Formula  Case  Theory  Remark  Result
amorphous Ga₂O₃ (a-Ga₂O₃)  Ga atom (bonded to 4 O at 1.78 to 1.96 Å), undefected host, quenched structure no. 6  LAK on r²SCAN geometries  such values missed their lab check; a learned potential made the glass  ⁷¹Ga quadrupole coupling constant (C_Q) 33.7 MHz
aqueous oxidation of the Si-Sb bond of SiH2(OH)-SbH2 (a cluster model of antimony-doped silicon) by H2O2 with HCl  +3 explicit H2O, [preassociated etchant] = 1 M, stepwise oxidation  ωB97M-V/SMD//B3LYP-D4  this method missed its lab check  ΔG(separated reactants → reactant complex) at 25 °C 20.1 kJ/mol; free energy of TS1 (Si–O formation with H transfer) relative to the isolated reactants at 25 °C 67.9 kJ/mol; G_rel of the intermediate (adduct, 25 °C, separated reactants as reference) 46.1 kJ/mol; ΔG of the product complex vs. separated reactants (25 °C) -450.0 kJ/mol
bilayer of BiTeI (Te-Bi-I from the bottom) on BiTeI (I-Bi-Te from the bottom) sliding from AcB CaB to AcB AbC stacking  anion positions in capital letters, lowest atomic plane first  DFT (LDA)  not checked against measurements  fixed lattice constant (a = a_monolayer) 4.281 angstrom; change in electrostatic potential difference across the slab (vacuum above minus vacuum below) 124.3 mV; reversible 2D polarisation P⊥ (half the absolute change in perpendicular dipole moment per unit area) 0.550 pC/m; interlayer sliding barrier 36.59 meV per unit cell; sliding barrier per area ΔE/A 2.305 meV/Å²; maximum interlayer shear stress 486 MPa
GaAlAs₂ (space group P-4m2) with 6.25% of the As atoms replaced by Se (1.4×10²¹ cm⁻³)  periodically doped ordered alloy, neutral impurities, r2SCAN cell parameters from before doping, excluding SOC  DFT (r2SCAN)  not checked against measurements; the sampled k-points may miss some valleys  Fermi level relative to the conduction band minimum of the undoped host at the same electron concentration with a jellium background 0.548 eV